DFT results

Formula, Symmetry, Functional, Result
scandium copper germanide (ScCu2Ge2), I4/mmm, DFT-r2SCAN, N_3d(E_F) of Sc in states/(eV·Sc atom) 0.48; N_3d(E_F) of Cu in states/(eV·Cu atom) 0.063; N_4s(E_F) of Ge in states/(eV·Ge atom) 0.012; N_4p(E_F) of Ge in states/(eV·Ge atom) 0.16
yttrium magnesium hafnium oxide (Y2MgHfO6), P21/c, DFT-r2SCAN, energy spacing of the two uppermost valence bands 0.05 eV